Hf<sub>2</sub>Zr<sub>4</sub>CoSn<sub>2</sub> (#38) | PBEsol | min. optical phonon freq. at Γ (imag. as negative): 71.09 1/cm
ScLiHfSe<sub>4</sub> (#74) | MACE-MPA-0+D3(BJ) (machine-learned potential) | min. optical phonon freq. at Γ (imag. as negative): 42.57 1/cm
Ba<sub>2</sub>PbS<sub>3</sub> (#164) | PBEsol | min. optical phonon freq. at Γ (imag. as negative): 37.91 1/cm | one-third of the trace of the high-frequency dielectric tensor: 6.671 | polarization-averaged long-wavelength refractive index: 2.583
ordered GaO<sub>3</sub>Br<sub>0.5</sub>Cl<sub>0.5</sub> (#160) | MACE-MPA-0 (machine-learned potential) (remark: doubtful: it relaxed to a cell whose proportions differ from the given one's by over 8%) | min. optical phonon freq. at Γ (imag. as negative): -66.89 1/cm
NaZnGa2 (Cmcm) | MACE-MPA-0 (machine-learned potential) | min. optical phonon freq. at Γ (imag. as negative): 66.71 1/cm
Ba5AuZn4 (P4/mmm) | PET-MAD-S 1.6 (machine-learned potential) | min. optical phonon freq. at Γ (imag. as negative): 27.39 1/cm
C2H8Cl2N4Se2Zn (P-1) | MACE-MPA-0+D3(BJ) (machine-learned potential) | min. optical phonon freq. at Γ (imag. as negative): 32.23 1/cm
Fe<sub>5</sub>Al<sub>3</sub> (#65) | MEAM (force field) | min. optical phonon freq. at Γ (imag. as negative): -124.4 1/cm
Nb<sub>3</sub>GeO<sub>6</sub> (#182) | MACE-MPA-0 (machine-learned potential) | min. optical phonon freq. at Γ (imag. as negative): 13.59 1/cm
Sr<sub>4</sub>SO<sub>3</sub> (#215) | PBEsol | min. optical phonon freq. at Γ (imag. as negative): 81.76 1/cm
LaY<sub>2</sub>Co<sub>2</sub>B<sub>2</sub>N<sub>3</sub> (#139) | PET-OMat-S (machine-learned potential) | min. optical phonon freq. at Γ (imag. as negative): -146.5 1/cm
Sr<sub>4</sub>Sc<sub>2</sub>C (#141) | SevenNet-l3i5 (machine-learned potential) | min. optical phonon freq. at Γ (imag. as negative): 39.91 1/cm
dysprosium disilicate (#12) | SevenNet-l3i5+D3(BJ) (machine-learned potential) | min. optical phonon freq. at Γ (imag. as negative): 81.61 1/cm
Na<sub>3</sub>Zn (#225) | PBEsol | min. optical phonon freq. at Γ (imag. as negative): 75.71 1/cm
Sc<sub>5</sub>OsPd<sub>4</sub> (#123) | SevenNet-l3i5 (machine-learned potential) | min. optical phonon freq. at Γ (imag. as negative): 36.99 1/cm
Pt5NiZn4 (P4/mmm) | PET-OMat-S (machine-learned potential) | min. optical phonon freq. at Γ (imag. as negative): 39.46 1/cm
BaCo<sub>2</sub>Ga<sub>2</sub> (#139) | PET-OMat-S (machine-learned potential) | min. optical phonon freq. at Γ (imag. as negative): 85.55 1/cm
RhCu<sub>2</sub>Al<sub>4</sub> (#12) | PET-OMat-S (machine-learned potential) | min. optical phonon freq. at Γ (imag. as negative): 93.46 1/cm
Mg<sub>2</sub>CuAlSe<sub>4</sub> (#121) | PET-OMat-S (machine-learned potential) | min. optical phonon freq. at Γ (imag. as negative): 68.52 1/cm
cadmium ferrite (#74) | SevenNet-l3i5 (machine-learned potential) | min. optical phonon freq. at Γ (imag. as negative): 64.77 1/cm
KAl<sub>6</sub> (#221) | PBEsol | min. optical phonon freq. at Γ (imag. as negative): -28.87 1/cm
H-type La2Si2O7 (P-1) | r²SCAN | min. optical phonon freq. at Γ (imag. as negative): 50.22 1/cm | one-third of the trace of the high-frequency dielectric tensor: 3.455 | polarization-averaged long-wavelength refractive index: 1.859 [measured: La2Si2O7 (phase not stated): refractive index = 1.752 (at 589 nm, least principal value)]
PdInSn<sub>4</sub> (#123) | HSE06 | min. optical phonon freq. at Γ (imag. as negative): 41.22 1/cm
ordered Hg<sub>0.25</sub>Mg<sub>0.75</sub>S<sub>0.5</sub>Te<sub>0.5</sub> (#160) | MACE-MPA-0 (machine-learned potential) | min. optical phonon freq. at Γ (imag. as negative): 21.51 1/cm
ScGaO3 (R-3), on the lattice of ScAlO3 | PBEsol | min. optical phonon freq. at Γ (imag. as negative): 189.1 1/cm | one-third of the trace of the high-frequency dielectric tensor: 4.569 | polarization-averaged long-wavelength refractive index: 2.138 | birefringence Δn (n<sub>e</sub> − n<sub>o</sub>): -0.176
Nb4Li3 (P6/mmm) | PET-OMat-S (machine-learned potential) | min. optical phonon freq. at Γ (imag. as negative): 26.63 1/cm
SrPdAs2O6 (R3m) | MACE-MPA-0 (machine-learned potential) | min. optical phonon freq. at Γ (imag. as negative): 53.02 1/cm
BSiAsN<sub>4</sub> (#146) | PET-OMat-S (machine-learned potential) | min. optical phonon freq. at Γ (imag. as negative): 154.4 1/cm
K<sub>3</sub>AuS<sub>2</sub> (#155) | SG4 | min. optical phonon freq. at Γ (imag. as negative): -26.37 1/cm | one-third of the trace of the high-frequency dielectric tensor: 2.998 | polarization-averaged long-wavelength refractive index: 1.732
Ti3MoRh2 (P-3m1) | MACE-MPA-0 (machine-learned potential) | min. optical phonon freq. at Γ (imag. as negative): 93.89 1/cm
Hf<sub>2</sub>VIn (#123) | MACE-MPA-0 (machine-learned potential) | min. optical phonon freq. at Γ (imag. as negative): 72.05 1/cm
Fe<sub>7</sub>Si<sub>2</sub>O<sub>12</sub> (#15) | r²SCAN | min. optical phonon freq. at Γ (imag. as negative): -53.08 1/cm